Simulation summary

CaAuBi (space group Cmc21), Pb substituting for Au, 1 in 8 / DFT (r2SCAN) / DOS near EF (about ±0.4 eV) 0.286 states/eV per atom
Mg3Sc3Pd2Au (space group P-62m), (10-10) surface, 6.2 Å film / hybrid DFT (HSE06) / work function Φ 3.37 eV
CoIr2Cu3Al3 (space group Fmm2) / PET-OMat-S (machine-learned potential) / G_Hill 70.02 GPa / isotropic Young's modulus in the Voigt–Reuss–Hill (VRH) scheme 184.7 GPa / maximum zone-centre vibrational frequency of the computational cell 375.7 1/cm / ΔE_mix vs. I4mm CoCuAl and I4mm IrCuAl 1.813 meV/atom / Voigt-Reuss-Hill Poisson ratio ν_VRH 0.319 / longitudinal sound speed in the polycrystalline material 5.085 km/s
FeRh2Sn (space group I4/mmm), (100) surface, 6.1 Å film / DFT (PBEsol) / work function Φ 4.60 eV
NiFe3Co3 (space group Fmm2, #42) / DFT (PBEsol) / a 2.811 angstrom / b-axis lattice constant 3.943 angstrom / c 27.41 angstrom / D_calc 8.811 g/cm^3 / avg. NN distance rNN 2.406 angstrom / average distance d_avg from Ni to the 8 nearest atoms 2.411 angstrom
Zn6SeTe5 (space group Cm, #8), point defect Au_{Zn} (site 3 of 6), substituted fraction x = 1/18 / PBEsol+D3 (remark: doubtful: it includes the strain energy of another functional's geometry) / substitution energy E_sub 1.92 eV
La2Au3AgAl4 (space group P-4m2, #115), neutral point defect V_{Au} (5-fold site), 30-atom supercell, referenced to the pure elements / DFT (PBEsol) / energy of formation 2.81 eV
ordered TiTa0.5Nb0.5N2 (space group I4/mmm, #139), (100) surface, d_slab = 8.6 Å / hybrid DFT (HSE06) (remark: doubtful: it includes the strain energy of another functional's geometry) / γ_surf 1.30 J/m²